Simulation summary

Task: estimate the RPBE//rev-vdW-DF2 result for the reaction IrF* + H* → Ir* + HF* on Ir(100) (remark: the saddle is only one stage's, and another may be higher; DFT didn't follow the whole path).
Answer: transition-state energy relative to the separately adsorbed reactants 1.50 eV

Q: What does r2SCAN+rVV10//rev-vdW-DF2 give for conversion of surface-bound cyclo[CCCH₂CHCCHCHCH] to cyclo[CCCHCHCCHCHCH] by O adatoms, with OH* as co-product, on Rh(100) (remark: the same calculation in rev-vdW-DF2 missed its lab check)?
A: The transition-state energy relative to the separately adsorbed reactants is 1.25 eV.

Task: estimate the optB88-vdW//rev-vdW-DF2 result for the step in which adsorbed MoO₂(CH₃)I and adsorbed H react to give adsorbed MoO₂I and adsorbed CH₄ on Mo(111) (remark: the same calculation in rev-vdW-DF2 missed its lab check).
Answer: transition-state energy relative to the separately adsorbed reactants 0.86 eV

Q: What does rev-vdW-DF2 give for the reaction Al(N(CH₃)₂)2* + ZrBr₄* → Al(N(CH₃)₂)2Br* + ZrBr₃* on Al-terminated D023-ZrAl₃(110) (remark: this method missed its lab check)?
A: The transition-state energy relative to the separately adsorbed reactants is 0.60 eV.